Task: estimate the DFT-PBEsol result for A15 IrV3 (Pm-3n) (+3.6% biaxial strain in (111), no Poisson relaxation).
Answer: electronic DOS in a window of about ±0.2 eV centered on the Fermi energy 0.701 states/eV per atom, strain energy Es 57.65 meV per atom and mean in-plane normal stress in the tension-positive convention 17.85 GPa

Task: estimate the r2SCAN+D3(BJ)-ATM result for MoSi2-type AlAu2 (uniaxial strain ε = +0.8% along [110]).
Answer: electronic DOS in a window of about ±0.2 eV centered on the Fermi energy 0.226 states/eV per atom, avg. Fermi velocity vF 12.21 10⁵ m/s, strain energy Es 0.366 meV per atom and longitudinal stress in uniaxial tension (+) or compression (−) 0.911 GPa

Q: What does MS-B86bl give for As3GaIn3N (P3m1)?
A: The electronic DOS in a window of about ±0.2 eV centered on the Fermi energy is 0.095 states/eV per atom.

Q: What does DFT-PBEsol give for Sr2IrRuFe2Si4 (C222)?
A: The electronic DOS in a window of about ±0.2 eV centered on the Fermi energy is 0.651 states/eV per atom, the spin polarization near the Fermi level is -7.94 %, the Voigt–Reuss–Hill shear modulus is 68.83 GPa, the Hill-averaged Young's modulus is 166.5 GPa, the νH is 0.209 and the polycrystalline longitudinal sound velocity is 5.250 km s⁻¹.